DFT results

[r²SCAN] amorphous oxide of indium and lanthanum, metal atomic ratio 5:1 (remark: a learned potential made the glass; not checked against measurements): mean net Bader charge of In = 1.91 e, mean net Bader charge of La = 2.17 e, mean net Bader charge of O = -1.30 e
[r2SCAN+rVV10] polar orthorhombic (Pca21) HfO2 with In on 6.25% of the cation sites and compensating vacancies on 1.56% of the O sites, film constrained in plane to the (001) net of the polar phase, biaxially strained by 0%, own lowest-energy orientation, alloy modeled by one Hf30In2O63 SQS: average Bader charge per In atom = 2.01 e, average Bader charge per Hf atom = 2.73 e, average Bader charge per O atom = -1.36 e
[r2SCAN+rVV10] polar orthorhombic (Pca21) ZrO2 with In on 6.25% of the cation sites and compensating vacancies on 1.56% of the O sites, film constrained in plane to the (001) net of the polar phase, biaxially strained by 0%, own lowest-energy orientation, alloy modeled by one Zr30In2O63 SQS: average Bader charge per In atom = 2.00 e, average Bader charge per Zr atom = 2.69 e, average Bader charge per O atom = -1.34 e